Calculated properties

## Cl at the bcc W Σ5 (310)[001] symmetric tilt GB, one solute atom per 0.79 nm²
RPBE results
remark: the same calculation in r2SCAN missed its lab check
lowest segregation energy, referenced to a substitutional site in bulk W (negative values favour segregation): -2.06 eV